DFT results

| formula | space group | system | method | result | experiment |
|---|---|---|---|---|---|
| tetragonal HfCu3S4 | I-42m | using the TiCu3S4 cell parameters | HSE06 | density of states within about 0.2 eV of the Fermi level 0.939 states/eV per atom | - |
| monoclinic ordered CaHf0.5Zr0.5Sb0.5P1.5 | Pm | 2 GPa | r2SCAN | density of states within about 0.2 eV of the Fermi level 0.143 states/eV per atom | - |
| cubic LiPdP | F-43m | - | vdW-DF-cx | density of states within about 0.2 eV of the Fermi level 0.527 states/eV per atom; mean Fermi velocity 7.190 10⁵ m/s | - |
| VPt3 | Pm-3m | +2% uniaxial strain along [111], other dimensions held | HSE06 | density of states within about 0.2 eV of the Fermi level 0.466 states/eV per atom; spin polarisation near the Fermi level 49.98 %; largest spin moment on one atom 1.950 μB; energy relative to the unstrained cell 7.471 meV/atom; uniaxial stress, positive in tension 7.941 GPa | unstrained VPt3 (phase not stated): ordered moment = 1 μB (for V, 1.7 K, atomically ordered) |
| cubic MgZnIn | F-43m | using the MgAuIn cell parameters | r2SCAN | density of states within about 0.2 eV of the Fermi level 0.331 states/eV per atom; mean Fermi velocity 10.95 10⁵ m/s; Drude plasma energy (mean over directions) 7.121 eV; resistivity times mean free path, ρλ (mean over directions) 11.56 10⁻¹⁶ Ω m² | - |
| CaYSb | P4/nmm | on the lattice of CaScSb | rev-vdW-DF2 | density of states within about 0.2 eV of the Fermi level 0.977 states/eV per atom | - |
| tetragonal SrAgLiSi2 | I-4m2 | - | r2SCAN+SOC | density of states within about 0.2 eV of the Fermi level 0.329 states/eV per atom | - |
| TiP | Fm-3m | - | TASK | density of states within about 0.2 eV of the Fermi level 0.616 states/eV per atom; mean Fermi velocity 5.669 10⁵ m/s | - |
| rhombohedral MgYCu3Ag | R3m | - | HSE06 | density of states within about 0.2 eV of the Fermi level 0.375 states/eV per atom | - |
| hexagonal Ti4B2PSe | P-6m2 | - | PBEsol | density of states within about 0.2 eV of the Fermi level 0.565 states/eV per atom; shear modulus (Hill average) 96.91 GPa; Young's modulus (Hill average) 241.7 GPa; elastic constant C11 237.3 GPa; elastic constant C12 101.7 GPa; elastic constant C13 116.1 GPa | - |
| rhombohedral AlPt2Zn2Ga2 | R-3m | - | HSE06 | density of states within about 0.2 eV of the Fermi level 0.250 states/eV per atom | - |
| trigonal Hf2Zr2CN3 | P-3m1 | - | r2SCAN | density of states within about 0.2 eV of the Fermi level 0.250 states/eV per atom | - |